Simulation summary

orthorhombic Si₄TaTi₂Zr (space group No. 47)
functional: PBE
electronic density of states near the Fermi level (within about 0.2 eV): 0.596 states/eV per atom